Calculated properties

When the (101) surface of CaLa4Y [P4/mmm] (10.7 Å film) is calculated with r2SCAN+SOC, the calculated band gap is 0.00 eV.

We ran DFT (LDA) on Cd$_{\mathrm{La}}$ in monoclinic LaTaO$_{4}$ [#14] (sublattice concentration 1/4) and found that its net μ$_{spin}$ per cell is 0.999 μ_B and its maximum local spin moment is 0.368 μ_B.

When the (10-10) surface of MoCo2 [P63/mmc] (4.0 Å film) is calculated with DFT-r2SCAN (remark: doubtful), the work function Φ is 4.56 eV.

When Ni$_{\mathrm{Au}}^{×}$ (next to 8 Au and 4 Ni) in tetragonal intermetallic MoNiAu$_{2}$ [#99] (vs. pure elements, 32 atoms/cell) is calculated with DFT-HSE06 (remark: doubtful: it includes the strain energy of another functional's geometry), the formation enthalpy is 0.42 eV.

We ran SevenNet-l3i5+D3(BJ) (machine-learned potential) on triclinic ZrO$_{2}$I$_{2}$ [#2] and found that its formation energy from the elements is -1.38 eV atom⁻¹.

When tetragonal strontium calcium oxide SrCaO$_{2}$(110) surface [#123] (12.4 Å slab) is calculated with DFT-PBEsol, the VBM depth below vacuum is 3.67 eV.

When tetragonal La$_{2}$NBi(100) surface [#129] (4.8 Å slab) is calculated with r2SCAN+SOC, the E$_{vac}$ − E$_{CBM}$ is 2.29 eV.

We ran DFT-HSE06 on cubic Mn$_{4}$GeS$_{8}$(001) surface [#216] (4.6 Å slab) and found that its maximum local spin moment is 4.028 μ_B.

When BaPdSbO6(11-20) [P312] (thickness t = 10.5 Å) is calculated with DFT-PBEsol, the surface energy per unit area is 1.03 J m-2.

We ran r2SCAN+D3(BJ)-ATM+SOC on trigonal lithium calcium gallium fluoride LiCaGaF$_{6}$ [#149] and found that its CBM effective mass is 0.61 mₑ.

When a neutral Ga-on-Al antisite in ordered In0.25Ga0.25Al0.5P [No. 121] (40 atoms per supercell, pure elements as reference) is calculated with AM05 (remark: doubtful: it includes the strain energy of another functional's geometry), the formation enthalpy is 0.27 eV.

When Cd$_{\mathrm{Ga}}$ (8-fold site) in orthorhombic intermetallic Y$_{2}$Pt$_{4}$NiGa$_{3}$ [#21] (sublattice concentration 1/9) is calculated with optB88-vdW, the N(E) within ~0.4 eV of E$_{F}$ is 0.535 states/eV per atom.